Computed values

Crystal	Space group	System	Functional	Remark	ΔE_sub [eV]
ordered Ba0.75Sr0.25S	Pm-3m	Rb incorporated on the Sr sublattice (Rb_Sr), 1 out of 4	PW91	doubtful: it includes the strain energy of another functional's geometry	3.0